cubic MgO (Fm-3m), recoil event initiated on the magnesium sublattice, bonded to 6 O, 184-atom cell at 0 K, kicked along [-1 -0.15 0.14], 12° from pointing at a bonded neighbour, on a line that passes 0.4 Å from the O atom 2.0 Å ahead, one trajectory after a recoil of 81 eV by r²SCAN molecular dynamics -> recoil atom displacement after 34.13 fs 2.96 Å, recoil atom displacement after 52.39 fs 3.17 Å, recoil atom displacement after 76.65 fs 2.99 Å, recoil atom displacement after 114.34 fs 2.95 Å, recoil atom displacement after 173.14 fs 3.48 Å, recoil atom displacement after 257.46 fs 4.37 Å
porous carbon-doped oxide (SiCOH) with a methyl-to-silicon ratio of 2:3 (Si₂₇C₁₈O₄₅H₅₄ supercell), reaction Si-CH3 + H2 → Si-H + CH4 of one molecule with one Si-CH3 bond, at one 1.83 Å bond picked as typical, with the attacked Si bonded to 3 O and 1 C, and the leaving C to 3 H and 1 Si at angles of 110°, 110° and 112° to the bond by PBE0-D3(BJ) on r²SCAN+rVV10 geometries (remark: not checked against measurements; the glass is a bond-switching model) -> reactant complex energy with respect to the isolated molecule and the empty glass -0.11 eV
the gas-phase reaction Ge(NEtMe)2 → Ge(NHMe)(NEtMe) + C2H4 by CCSD(T)//PBE0-D3(BJ) (remark: not checked against measurements) -> reaction enthalpy at 298 K 67.1 kJ mol⁻¹
gaseous BHF2, 10 Pa in 100 Pa of N2 by unimolecular rate theory on ωB97M(2)//PBE0-D3(BJ) (remark: the same calculation in ωB97M-V missed its lab check on main-group rates) -> base-10 logarithm of the total one-step unimolecular dissociation rate in s⁻¹ at 100 °C -47.4, base-10 logarithm of the total one-step unimolecular dissociation rate in s⁻¹ at 200 °C -34.9, base-10 logarithm of the total one-step unimolecular dissociation rate in s⁻¹ at 300 °C -26.7, base-10 logarithm of the total one-step unimolecular dissociation rate in s⁻¹ at 400 °C -21.1
the gas-phase ligand exchange Rh(hfac)(CO)2 + Al(CH3)3 → Rh(CH3)(CO)2 + Al(hfac)(CH3)2, hfac: hexafluoroacetylacetonate by r²SCAN-D4//ωB97X-D3(BJ) (remark: not checked against measurements; one step's saddle wasn't found in DFT) -> H(TS) − ΣH(isolated starting reactants) at 298 K for step 1 of 2 on the singlet path -19.1 kJ mol⁻¹
model native oxide of Cu: Cu₂O(100), bridging OH coverage 5.6 per nm², reaction OH* + H2 → H* + H2O, 1.43 nm² cell, gas at 10 Pa by transition-state theory on rev-vdW-DF2//r²SCAN+rVV10 (remark: r2SCAN+rVV10 missed its lab check on barriers) -> Arrhenius E_a of the reaction from the adsorbed state at 250 °C 1.04 eV, common logarithm of the forward reaction rate coefficient (per second, from the adsorbed state) at 250 °C 0.5, lg(k_rev/s⁻¹), T = 250 °C 10.2, decadic logarithm of the reaction probability per incident molecule at 250 °C -12.0
gas-phase reaction Ta((CH₃)₃CN)(N(CH₃)₂)3 + H₂O → Ta((CH₃)₃CNH)(N(CH₃)₂)3(OH) by ωB97X-D3(BJ) -> partial charge on the product's tantalum atom (Hirshfeld scheme) 0.75 e
GaN(0001) with 0.75 ML OH + 0.25 ML H₂O on the surface Ga atoms, butanethiol adsorbed, 1.05 nm² cell, gas at 10 Pa by transition-state theory on ωB97M-V//r²SCAN+rVV10 (remark: not checked against measurements; the polar slab has an unscreened field; the slab has a lower form) -> log₁₀ of the equilibrium fractional surface coverage of the undissociated molecule at 250 °C, reactions excluded -8.2